- H interstitial in amorphous In-Ga-Zn-O (In:Ga:Zn = 2:2:1), sample #2 (168 atoms), Fermi level at the CBM, relative to ½H2: DFT-HSE06 (remark: a learned potential made the glass; not checked against measurements) formation energy at the most stable site in charge state +1 -1.36 eV, energy of formation at the most favourable site (charge -1, only the hydride included at -1) 0.25 eV, ΔEf of OH adjacent to two trapped electrons at its lowest-energy site (q = -1) -0.08 eV
- HF + Si(OH)3(OGe(OH)3) → Si(OH)4 + GeF(OH)3 (in water), 1 M in pure H2O, no dissociation, no explicit solvent waters: DLPNO-CCSD(T)/CBS//B3LYP-D4 plus ωB97M-V/SMD solvation (remark: checked against only a few measurements; the continuum hydrates HF too weakly) ΔG_rxn at 25 °C -22.8 kJ mol⁻¹
- quartz (silica) [P3_221], Nb substituting for Si (Nb_Si), charge -1, spin 1, about C2 symmetry, nucleus: O with 2 Si at 1.61 to 1.63 Å, 3.4 Å from the atom with the most spin, mean of 2 alike: PBEsol on HSE06 geometries ¹⁷O hyperfine coupling (Axx + Ayy + Azz)/3 -2.95 MHz, ¹⁷O anisotropic hfi parameter (A∥ − a)/2 -0.36 MHz, eQV_zz/h at the ¹⁷O nucleus -5.19 MHz, ∫(ρ↑ − ρ↓) dV over the atom's Voronoi cell 0.013 electrons
- the gas-phase dissociative electron attachment e⁻ + dmbd → CH3C(CH2)CCH2⁻ + CH3, parent molecule: 2,3-dimethyl-1,3-butadiene: PBE0-D3(BJ)//ωB97X-D3(BJ) (remark: not checked against measurements) thermodynamic energy threshold E_thr at 0 K 3.10 eV
- amorphous InGaZnO4 of low density (5.24 g/cm³), Zn atom (bonded to 4 O; to 5 O without the defect; 2.61 Å from the defect) at an O vacancy holding one H (charge -1; as H on metal; the missing O was bonded to 2 Ga and 1 Zn; nearest metals Ga at 2.0 Å, Ga at 2.2 Å, In at 2.6 Å, Zn at 2.6 Å and Ga at 3.3 Å): LAK on r2SCAN geometries (remark: such values missed their lab check; a learned potential made the glass; it may ionize in a larger cell; metals trap two of the electrons, and in HSE06 such forms are almost never as stable as charge +1) QCC C_Q for Zn-67 19.9 MHz
- free-standing slab model of the anatase (I41/amd) TiO2 (110) surface containing 8 cation layers, clean surface: r2SCAN on r2SCAN+rVV10 geometries (remark: not checked against measurements; these methods wrongly put other TiO2 phases below rutile) relative energy with respect to the bulk rutile phase (P42/mnm) 476.9 meV per cation, ΔE_bulk of the parent crystal vs. rutile (P42/mnm) -42.5 meV per cation
- (001)-oriented silicon with an otherwise bare 2×1 surface and rebonded SB step edges, reaction Cl* + H* → HCl(g) (recombinative desorption) at the two atoms of the upper terrace's last dimer (Si-Cl and Si-H), A = 4.73 nm² per surface cell: HSE06-D3(BJ)//r2SCAN+rVV10 (remark: not checked against measurements; a structure isn't fully relaxed; its electronic state is in doubt; the steps were kept buckled, though a level form with spins is lower in some methods) energy of reaction to the adsorbed products (desorption not included) 2.66 eV
- dissociation of adsorbed CHOH into adsorbed COH and H on Pt(111): rev-vdW-DF2 (remark: this method missed its lab check) activation barrier relative to the adsorbed reactant 0.50 eV